DFT results

orthorhombic TiTaC₂ [#59], W at the Ti position, substituted fraction x = 1/8; r2SCAN+SOC; DOS near E_F (about ±0.4 eV): 0.282 states/eV per atom
trigonal IrAl [#156], neutral vacant Ir site (site 1 of 4), -3% biaxial strain in the (0001) plane, 32-atom supercell; BLYP; DOS near E_F (about ±0.4 eV): 0.517 states/eV per atom
monoclinic Zr₂NbMoC₄ [#12]; r2SCAN meta-GGA; DOS near E_F (about ±0.4 eV): 0.341 states/eV per atom
YPt2Si2 [P4/nmm]; DFT (PBEsol); DOS near E_F (about ±0.4 eV): 0.456 states/eV per atom
PtSSe [P2/m], Sb substituting for Se, 12.5% Sb; PBE+D3(BJ); DOS near E_F (about ±0.4 eV): 0.223 states/eV per atom
Si2CGe [P3m1], neutral Si-on-Ge antisite (site 2 of 2), 32-atom cell; r2SCAN meta-GGA; DOS near E_F (about ±0.4 eV): 0.119 states/eV per atom
Co4Al3Fe [Im-3m], neutral Al-on-Co antisite, 32-atom cell; DFT (PBE) (remark: doubtful: the average over energy may be far from the value at the Fermi level itself, and can even change the other way); DOS near E_F (about ±0.4 eV): 0.467 states/eV per atom; spin polarization around the Fermi energy: 22.44 %
orthorhombic ordered Zr₀.₅Ti₀.₅AlSb [#22], neutral Ti-on-Sb antisite defect, supercell size: 36 atoms; r2SCAN meta-GGA; DOS near E_F (about ±0.4 eV): 0.516 states/eV per atom
Be24HfMn [C2/m], neutral Hf-on-Be antisite (site 6 of 10), 26-atom cell; AM05; DOS near E_F (about ±0.4 eV): 0.217 states/eV per atom; spin polarization around the Fermi energy: 0.27 %; net magnetic moment of the simulation cell (spin only): 1.494 Bohr magnetons; maximum spin magnetic moment on a single atom: 1.612 Bohr magnetons
orthorhombic MoReS₂Te₂ [#44], Bi at the Re position, substituted fraction x = 1/4; r2SCAN meta-GGA; DOS near E_F (about ±0.4 eV): 0.404 states/eV per atom
trigonal Li₂AuP [#164], neutral vacant Au site, +1.2% biaxial strain in the (0001) plane of the ordered structure, 72-atom supercell; DFT (PBEsol); DOS near E_F (about ±0.4 eV): 0.087 states/eV per atom
Sn3GeAsS2Cl [Pm]; DFT-LDA; DOS near E_F (about ±0.4 eV): 0.114 states/eV per atom; energy of mixing ΔE_mix (reference states: Sn₄AsS₂Cl and Ge₄AsS₂Cl, both in space group Pm): -18.68 meV atom⁻¹
orthorhombic ThFe₂CSi [#63]; DFT (PBEsol); DOS near E_F (about ±0.4 eV): 0.716 states/eV per atom
rock-salt AlAs [Fm-3m], Si substituting for Al, 1 in 16; r2SCAN+SOC; DOS near E_F (about ±0.4 eV): 0.320 states/eV per atom
Sn2GeSi11C2 [Cm]; DFT (PBEsol); DOS near E_F (about ±0.4 eV): 0.201 states/eV per atom; energy of mixing ΔE_mix (reference states: Ge₃Si₁₁C₂ and Sn₃Si₁₁C₂, both in space group Cm): 30.36 meV atom⁻¹
hexagonal Ti₃AlC₂ [#194], Nb at the Ti position (3-fold site), 16.7% Nb substitution; DFT (PBE); DOS near E_F (about ±0.4 eV): 0.341 states/eV per atom
rhombohedral Co₃PtSi₄ [#146]; DFT-LDA; DOS near E_F (about ±0.4 eV): 0.362 states/eV per atom
orthorhombic W₂MoSi₆ [#69], neutral vacant Si site (next to 3 Mo, 5 Si and 2 W), supercell size: 27 atoms; r2SCAN+SOC; DOS near E_F (about ±0.4 eV): 0.330 states/eV per atom
cubic TiNbRu₂ [#225], Fe at the Ru position, substituted fraction x = 1/16; DFT (PBE) (remark: doubtful); DOS near E_F (about ±0.4 eV): 0.773 states/eV per atom; spin polarization around the Fermi energy: 7.95 %
tetragonal Co₃S₄ [#141]; DFT (PBEsol); DOS near E_F (about ±0.4 eV): 0.594 states/eV per atom
Sn6C5Ge [P3m1], B substituting for C (site 5 of 5), 1 in 15; r2SCAN meta-GGA; DOS near E_F (about ±0.4 eV): 0.048 states/eV per atom
tetragonal Zr₂TiN₃ [#139], neutral vacant Zr site, supercell size: 30 atoms; DFT (PBEsol); DOS near E_F (about ±0.4 eV): 0.301 states/eV per atom
θ-Al₂Cu [#140], neutral vacant Al site, supercell size: 24 atoms; DFT (PBEsol); DOS near E_F (about ±0.4 eV): 0.378 states/eV per atom
hexagonal ordered Ta₀.₅Nb₀.₅WSe₄ [#187]; GFN1-xTB (tight binding); DOS near E_F (about ±0.4 eV): 0.521 states/eV per atom